| Compound | Symmetry | System | Functional | Average surface formation energy [J/m^2] | Average of the principal surface stresses (mean of both faces, tension positive) [N/m] |
|---|---|---|---|---|---|
| (001) tetragonal Ta2Au surface | P4_2/mnm | terminated by 4 Ta over Ta6Au5 and, on the other side, terminated by Ta6Au5 over 4 Ta | r2SCAN | 2.49 | 3.4 |